[r2SCAN+rVV10] OH-terminated α-cristobalite SiO2(101) bearing 4.9 single Si–OH groups per square nanometer, Ta atom (in Cl3H2NTa; bonded to N and 3 Cl, and to 2 O of the surface) of the adsorbed product of the step O-TaCl4* + NH3 → O-TaCl3(NH2)* + HCl (earlier: TaCl5 binds at O-H and loses Cl as HCl), adsorbed at an areal density of 0.61/nm² (remark: the product may have lower forms): Ta–N bond length = 1.93 Å, smallest bonded Ta–Cl distance = 2.33 Å, distance from Ta to its farthest bonded Cl neighbor = 2.40 Å, distance from Ta to the nearest surface O atom = 1.90 Å, maximum bond length r_max(Ta–O_surf) = 2.39 Å, vertical distance above the highest heavy atom of the adsorbate-free surface = 1.3 Å